Computed values

According to GGA-PBEsol, In substituting for V in zircon-type LuVO4 (space group I41/amd) (1 in 6) (remark: doubtful: the cell isn't fully relaxed) has a substitution energy of 9.4 eV.
At the PET-OMAD-S+D3(BJ) (machine-learned potential) level, Te substituting for I in Zr2IBr5 (space group Amm2) (1 in 4) shows a substitution energy of 1.0 eV.
At the GGA-PBEsol level, Co on the Fe site (Co<sub>Fe</sub>) in Rh2O3(II)-type iron sesquioxide (space group Pbcn) (substituted fraction x = 1/16) (remark: doubtful: the cell isn't fully relaxed) shows a substitution energy of 0.4 eV.
At the SevenNet-0 (machine-learned potential) level, Li on the Pd site (Li<sub>Pd</sub>) (11-fold site) in palladium germanide Pd<sub>2</sub>Ge (space group P31m) (substituted fraction x = 1/18) shows a substitution energy of -0.5 eV.
At the vdW-DF2 level, Ge on the Sn site (Ge<sub>Sn</sub>) in Mo3 S6 Se2 Sn1 (space group P3m1) (substituted fraction x = 1/4) (remark: doubtful: it includes the strain energy of another functional's geometry) shows a substitution energy of -0.8 eV.
At the SevenNet-l3i5 (machine-learned potential) level, Bi substituting for Al in NiAs-type AlAs (space group P63/mmc) (1 in 18) shows a substitution energy of 1.5 eV.
According to GGA-PBEsol, Nb on the Hf site (Nb<sub>Hf</sub>) in full-Heusler HfNi<sub>2</sub>Sn (space group Fm-3m) (substituted fraction x = 1/8) has a substitution energy of 1.1 eV.
At the r2SCAN+rVV10 level, Sb on the As site (Sb<sub>As</sub>) in nickel arsenide Ni<sub>5</sub>As (space group C2/m) (substituted fraction x = 1/6) (remark: doubtful: it includes the strain energy of another functional's geometry) shows a substitution energy of 0.5 eV.